Calculated properties

At the r²SCAN+D3(BJ) level, Kr (Im-3m) shows a volume of 47.5 Å³ per atom.